Calculated properties

formula; symmetry; theory; result
LaCmAu2; Pbcm; r2SCAN; "maximum local moment m_max 6.94 Bohr magnetons; μ_0M_s 0.00 T; magnitude of the spin polarization at the Fermi level 0.00 %; magnetic energy difference ΔE = E_other − EFM (lowest-energy other order) -41 meV per magnetic atom"
Y2Co2Se5; P42/nmc; r²SCAN+rVV10; "maximum local moment m_max 2.27 Bohr magnetons; μ_0M_s 0.00 T; magnetic energy difference ΔE = E_other − EFM (lowest-energy other order) -138 meV per magnetic atom"